native oxide of molybdenum, modeled as amorphous MoO3 with 4.1 OH per nm², reaction [C5H5N]* + Ru(tmm)(CO)3 → [C5H5N]Ru(tmm)(CO)2* + CO (Ru(tmm)(CO)3 = tricarbonyl(trimethylenemethane)ruthenium) at a full inhibitor layer of pyridine (bound by pyridine → C5H4N* + H*; 2.0 per nm²), in-plane cell area 1.46 nm² by optB88-vdW//r2SCAN+rVV10 (remark: not checked against measurements; a structure isn't fully relaxed; from a constrained structure, not a true saddle; one patch of a glass that a learned potential made) → saddle-point energy relative to the isolated reactants 1.29 eV, ΔE‡ (from the adsorbed state) 2.33 eV
amorphous Si3N4 with 4.3 NH2 and 4.3 NH per nm², (cyclopentadienyl)tris(dimethylamido)hafnium adsorbed on a full inhibitor layer of octylphosphonic acid (bound by OctPO3H2 + NH2* → PC8H18O3* + NH3; 4.3 per nm²), less one molecule per cell,, 1.16 nm² cell by transition-state theory on r2SCAN+rVV10 (remark: not checked against measurements; one patch of a glass that a learned potential made; the reference layer relaxed to a lower form; the slab has a lower form; with estimated vibrations) → log10 of the first-order rate constant for molecular desorption in s⁻¹ at 150 °C 11.7